Zn2GeSiSbP3 [P1] by PET-MAD-S 1.6 (machine-learned potential) → frequency of the lowest Γ-point optical mode (negative values denote imaginary frequencies) 83.42 cm^-1
Nb3Te2 [I4/mmm, No. 139], ε_biax = +2% in the (001) plane by rVV10 → frequency of the lowest Γ-point optical mode (negative values denote imaginary frequencies) 45.27 cm^-1
B2 CoSi, ε_[001] = +1%, uniaxial by r²SCAN → frequency of the lowest Γ-point optical mode (negative values denote imaginary frequencies) 287.8 cm^-1
PbTl2HgBr4 [C2/m, No. 12] by r²SCAN → frequency of the lowest Γ-point optical mode (negative values denote imaginary frequencies) 17.73 cm^-1, mean clamped-ion dielectric constant 5.230, isotropically averaged refractive index n(λ → ∞) 2.287